Calculated properties

HSE06 on r2SCAN geometries run on amorphous InGaZnO4, Zn atom (bonded to 6 O; to 5 O without the defect; 3.98 Å from the defect) at interstitial H (charge -1; as H on metal; nearest metals Zn at 1.7 Å, Zn at 1.8 Å, In at 2.2 Å, Zn at 2.5 Å and In at 3.2 Å) (remark: such values missed their lab check; a learned potential made the glass; usually not the lowest form at this charge) finished: nuclear quadrupole coupling constant C_Q of ⁶⁷Zn = 9.6 MHz